{"compound": "Zr4Fe2N", "space_group": "Fd-3m, no. 227", "method": "r²SCAN", "remark": "without LO-TO splitting", "highest-frequency Γ mode without LO–TO splitting [1/cm]": 507}
{"compound": "Ga-1212 (Sr2YCu2GaO7)", "system": "T/K = 600", "method": "r²SCAN", "phonon frequency below which 50% of the heat is carried for a grain size of 100 nm [1/cm]": 79, "phonon frequency below which 90% of the heat is carried for a grain size of 100 nm [1/cm]": 501}
{"compound": "Gd(SO4)Cl", "space_group": "P21/c", "method": "r²SCAN", "Cl a-axis RMS displacement at 298 K [Å]": 0.103, "b-axis RMS displacement of Cl at 298 K [Å]": 0.126, "square root of the c-axis mean-square displacement (MSD) of Cl at 298 K [Å]": 0.118, "O a-axis RMS displacement at 298 K [Å]": 0.105, "b-axis RMS displacement of O at 298 K [Å]": 0.112, "square root of the c-axis mean-square displacement (MSD) of O at 298 K [Å]": 0.113}
{"compound": "diopside-type CaMgGe2O6", "system": "holes", "method": "r2SCAN + spin-orbit coupling", "maximum power factor divided by relaxation time at 300 K [×10¹⁰ W/(m K² s)]": 11, "maximum power factor divided by relaxation time at 600 K [×10¹⁰ W/(m K² s)]": 17, "maximum power factor divided by relaxation time at 900 K [×10¹⁰ W/(m K² s)]": 19}
{"compound": "BaAg2Hg2O4", "space_group": "P4/nbm, no. 125", "method": "r²SCAN", "mass-specific isochoric heat capacity at 298 K [J/(g K)]": 0.239}
{"compound": "beta′-MoO3", "system": "electron carriers", "method": "r2SCAN + spin-orbit coupling", "absolute Seebeck coefficient S(T = 600 K) at doping level N = 1e+18 cm⁻³ [uV/K]": -650, "absolute Seebeck coefficient S(T = 600 K) at doping level N = 1e+19 cm⁻³ [uV/K]": -452, "absolute Seebeck coefficient S(T = 600 K) at doping level N = 1e+20 cm⁻³ [uV/K]": -257, "absolute Seebeck coefficient S(T = 600 K) at doping level N = 1e+21 cm⁻³ [uV/K]": -84}
{"compound": "NiO2", "space_group": "P63mc", "method": "r2SCAN and r2SCAN+U and r2SCAN+U+rVV10", "remark": "signs depend on the cell's orientation", "electronic part of the linear electro-optic coefficient r51 [pm/V]": 0.37, "electronic part of the linear electro-optic coefficient r33 [pm/V]": -0.26, "electronic part of the linear electro-optic coefficient r13 [pm/V]": 0.12}
{"compound": "BaCaZnP2", "space_group": "Cmc21", "system": "electrons", "method": "r2SCAN + spin-orbit coupling", "remark": "The undoped crystal's own electrons and holes change the coefficient by 10 μV/K or more up to 10¹⁸ per cm³ at 900 K, and the second set's often at heavier doping and lower temperature too. Those values hang on the gap, and on giving electrons and holes the same relaxation time. r2SCAN usually makes a gap too narrow. HSE06 gives these bands a gap of 1.18 eV", "absolute Seebeck coefficient S(T = 900 K) at doping level N = 1e+18 cm⁻³ [uV/K]": -467, "absolute Seebeck coefficient S(T = 900 K) at doping level N = 1e+19 cm⁻³ [uV/K]": -354, "absolute Seebeck coefficient S(T = 900 K) at doping level N = 1e+20 cm⁻³ [uV/K]": -175, "absolute Seebeck coefficient S(T = 900 K) at doping level N = 1e+21 cm⁻³ [uV/K]": -80}